Calculated properties

When a single Na adatom on monolayer MoS₂ is calculated with DFT-PBEsol (remark: the same calculation in r2SCAN+rVV10 missed its lab check on barriers), the hopping diffusion barrier E_hop along the lowest-barrier direction is 0.073 eV.
We ran r2SCAN+rVV10 on a single Ta adatom on Ti(0001) under 3% of biaxial compression (remark: not checked against measurements; the clean slab's structure differs between functionals) and found that its hopping diffusion barrier E_hop along the lowest-barrier direction is 0.004 eV.